Task: estimate the r²SCAN+rVV10 result for the H₂S/cubic TaN(100) adsorption system (bare surface, distorted) (adsorbed without dissociation, 0.65/nm²) (remark: the thin slab distorts; the surface is metastable, as it has a lower form; at best metastable, as a reacted form is lower in r2SCAN+rVV10).
Answer: shortest S(adsorbate)-Ta(surface) bond length 2.63 angstrom and largest Δd(S-H) on adsorption 0.013 angstrom